DFT results

Compound  Space group  System  Functional  Remark  Log10 of the vacancies per host atom needed to trap half of the Ar (100 °C)  Log10 of the vacancies per host atom needed to trap half of the Ar (400 °C)  Log10 of the vacancies per host atom needed to trap half of the Ar (800 °C)
CoAl  Pm-3m, #221  Ar bound to the Co vacancy  PBEsol on rescaled r2SCAN geometries  not checked against measurements; run without spin, though r2SCAN would give the crystal moments; the small cell strains the interstitial, raising its energy  -68.8  -38.1  -23.9
OsAl  Pm-3m, #221  Ar bound to the Al vacancy  r2SCAN+rVV10 on rescaled r2SCAN geometries  not checked against measurements; the small cell strains the interstitial, raising its energy; the lone vacancy reconstructs, with one Os atom moved from its own site to a site of Al  -86.2  -47.6  -29.7
IrSi  Pnma  Ar trapped at a vacancy of Si  PBEsol on rescaled r2SCAN geometries  not checked against measurements; the small cell strains the interstitial, raising its energy  -46.9  -26.2  -16.6
Ni2Al3  P-3m1, #164  Ar bound to the Ni vacancy  r2SCAN+rVV10 on rescaled r2SCAN geometries  not checked against measurements  -20.5  -11.8  -7.7